{"formula": "AlPtNi", "sg": "Pnma, orthorhombic", "xc": "hybrid DFT (HSE06)", "DOS near E_F (about ±0.4 eV) [states/eV per atom]": 0.354}
{"formula": "LaNiSb2", "sg": "P4/nmm", "case": "Al substituting for Ni, 25% Al", "xc": "DFT (r2SCAN)", "DOS near E_F (about ±0.4 eV) [states/eV per atom]": 0.536}
{"formula": "titanium(II) sulfide", "sg": "P63/mmc, hexagonal", "case": "vanadium incorporated on the Ti sublattice, 1 of 18 replaced", "xc": "DFT (LDA)", "DOS near E_F (about ±0.4 eV) [states/eV per atom]": 0.661}
{"formula": "Mn2FeGeN", "sg": "I4/mcm", "xc": "DFT (r2SCAN)", "remark": "doubtful: a missing or small moment may come from starting with too little spin, or none", "DOS near E_F (about ±0.4 eV) [states/eV per atom]": 0.844}
{"formula": "ZrSc7Pt4Zn2", "sg": "C2/m", "case": "close pair", "xc": "hybrid DFT (HSE06)", "DOS near E_F (about ±0.4 eV) [states/eV per atom]": 0.498, "defect–defect interaction energy (negative if attractive) [eV]": 0.000}
{"formula": "Rh4FeSi2", "sg": "R-3m, rhombohedral", "case": "Zn incorporated on the Fe sublattice (Zn_Fe), 1 of 4 replaced", "xc": "DFT (r2SCAN)", "DOS near E_F (about ±0.4 eV) [states/eV per atom]": 0.329, "spin polarisation in the vicinity of the Fermi level [%]": -12.99, "total spin moment m_s of the cell [μ_B]": 12.92, "highest spin magnetic moment among all atomic sites [μ_B]": 3.344}
{"formula": "Pd4Hf3Si4", "sg": "Immm, orthorhombic", "case": "Ge incorporated on the Si sublattice (Ge_Si) (next to 6 Hf, 2 Pd and 1 Si), Ge doping level: 5%", "xc": "DFT (PBEsol)", "DOS near E_F (about ±0.4 eV) [states/eV per atom]": 0.331}
{"formula": "titanium mononitride", "case": "Rh incorporated on the Ti sublattice (Rh_Ti), 1 of 16 replaced", "xc": "vdW-DF3-opt2", "DOS near E_F (about ±0.4 eV) [states/eV per atom]": 0.484}
{"formula": "TaZr2HfSe8", "sg": "P2/m, monoclinic", "xc": "rev-vdW-DF2", "DOS near E_F (about ±0.4 eV) [states/eV per atom]": 0.307}
{"formula": "6R-tantalum diselenide", "sg": "R3m, rhombohedral", "case": "Si incorporated on the Se sublattice (Si_Se) (site 3 of 4), 1 of 16 replaced", "xc": "DFT (r2SCAN)", "DOS near E_F (about ±0.4 eV) [states/eV per atom]": 0.457}
{"formula": "Pt2SnTaSe8", "sg": "Pm, monoclinic", "xc": "rVV10", "DOS near E_F (about ±0.4 eV) [states/eV per atom]": 0.300}
{"formula": "Sc7Ge2Te2", "sg": "Imm2, orthorhombic", "xc": "HSEsol", "DOS near E_F (about ±0.4 eV) [states/eV per atom]": 0.628}
{"formula": "PtBi2", "sg": "P-3m1", "xc": "DFT (PBEsol)", "DOS near E_F (about ±0.4 eV) [states/eV per atom]": 0.567}
{"formula": "SnNi4Sr2Sb3", "sg": "P-4m2, tetragonal", "case": "neutral vacancy on the Sb sublattice (V_Sb) (4-fold site), 30 atoms/cell", "xc": "vdW-DF-cx", "DOS near E_F (about ±0.4 eV) [states/eV per atom]": 0.684}
{"formula": "TiPdGe", "sg": "P31m", "case": "Cr substituting for Ti, 1 in 9", "xc": "DFT (PBEsol)", "DOS near E_F (about ±0.4 eV) [states/eV per atom]": 0.672, "spin polarisation in the vicinity of the Fermi level [%]": 6.04, "total spin moment m_s of the cell [μ_B]": 1.85, "highest spin magnetic moment among all atomic sites [μ_B]": 2.844}
{"formula": "LaPtAs", "sg": "P63/mmc", "xc": "r²SCAN+rVV10", "DOS near E_F (about ±0.4 eV) [states/eV per atom]": 0.303}
{"formula": "GaIn2BSb4", "sg": "Pmm2, orthorhombic", "case": "neutral vacancy on the Ga sublattice (V_Ga), 32 atoms/cell", "xc": "DFT (r2SCAN)", "DOS near E_F (about ±0.4 eV) [states/eV per atom]": 0.317}
{"formula": "CuPd2As", "sg": "Fm-3m, cubic", "case": "Li incorporated on the Cu sublattice (Li_Cu), 1 of 8 replaced", "xc": "DFT (r2SCAN)", "DOS near E_F (about ±0.4 eV) [states/eV per atom]": 0.399}
{"formula": "NiSi2", "sg": "Fm-3m", "case": "Ru substituting for Si, 1 in 16", "xc": "DFT (PBEsol)", "DOS near E_F (about ±0.4 eV) [states/eV per atom]": 0.370}
{"formula": "Al3Ir", "sg": "P63/mmc, hexagonal", "case": "Hg incorporated on the Al sublattice (Hg_Al) (3-fold site), Hg doping level: 4.17%", "xc": "r²SCAN+rVV10", "DOS near E_F (about ±0.4 eV) [states/eV per atom]": 0.170}
{"formula": "Rh4Zn3Sb", "sg": "I4/mmm", "case": "Pb substituting for Sb, 1 in 4", "xc": "r²SCAN+rVV10", "DOS near E_F (about ±0.4 eV) [states/eV per atom]": 0.249}
{"formula": "cesium hexafluoroiridate(IV)", "sg": "Fm-3m, cubic", "case": "neutral vacancy on the Cs sublattice (V_Cs), 36 atoms/cell", "xc": "DFT (LDA)", "DOS near E_F (about ±0.4 eV) [states/eV per atom]": 0.600, "spin polarisation in the vicinity of the Fermi level [%]": -59.60, "total spin moment m_s of the cell [μ_B]": 4.998, "highest spin magnetic moment among all atomic sites [μ_B]": 0.785}
{"formula": "Ga3Ag4MgSr2", "sg": "P-4m2, tetragonal", "case": "neutral vacancy on the Ga sublattice (V_Ga) (4-fold site), 30 atoms/cell", "xc": "hybrid DFT (HSE06)", "DOS near E_F (about ±0.4 eV) [states/eV per atom]": 0.422}
{"formula": "In3Se2", "sg": "Fdd2, orthorhombic", "case": "neutral antisite Se on the In sublattice (Se_In) (5-fold site), 30 atoms/cell", "xc": "DFT (PBEsol)", "DOS near E_F (about ±0.4 eV) [states/eV per atom]": 0.262}
{"formula": "Al3Ni4Hf", "sg": "P4/mmm, tetragonal", "case": "neutral antisite Al on the Hf sublattice (Al_Hf), 32 atoms/cell", "xc": "hybrid DFT (HSE06)", "DOS near E_F (about ±0.4 eV) [states/eV per atom]": 0.356}
{"formula": "4Hb-tantalum(IV) sulfide", "sg": "P63/mmc, hexagonal", "xc": "HISS", "DOS near E_F (about ±0.4 eV) [states/eV per atom]": 0.419}
{"formula": "Cu5Rh2", "sg": "P-1, triclinic", "case": "Au incorporated on the Cu sublattice (Au_Cu) (next to 8 Cu and 4 Rh), 1 of 20 replaced", "xc": "DFT (LDA)", "DOS near E_F (about ±0.4 eV) [states/eV per atom]": 0.981}
{"formula": "AuNb3", "sg": "Pm-3n, cubic", "case": "Ir incorporated on the Nb sublattice (Ir_Nb), 1 of 24 replaced", "xc": "vdW-DF-cx", "DOS near E_F (about ±0.4 eV) [states/eV per atom]": 1.100}
{"formula": "GaNi7P2", "sg": "I4/mmm, tetragonal", "case": "neutral vacancy on the Ni sublattice (V_Ni) (10-fold site), 50 atoms/cell", "xc": "hybrid DFT (HSE06)", "DOS near E_F (about ±0.4 eV) [states/eV per atom]": 0.300}
{"formula": "AgIrZrSc", "sg": "F-43m, cubic", "case": "neutral antisite Ag on the Zr sublattice (Ag_Zr), 32 atoms/cell", "xc": "DFT (PBEsol)", "DOS near E_F (about ±0.4 eV) [states/eV per atom]": 0.690}
{"formula": "Ni5Pd2PtSi4", "sg": "Pm, monoclinic", "case": "Ga incorporated on the Si sublattice (Ga_Si) (next to 5 Ni, 2 Pd and 2 Pt), 1 of 8 replaced", "xc": "vdW-DF-cx", "DOS near E_F (about ±0.4 eV) [states/eV per atom]": 0.294}
{"formula": "SrAg3Al2", "sg": "P6/mmm", "xc": "DFT (LDA)", "DOS near E_F (about ±0.4 eV) [states/eV per atom]": 0.473}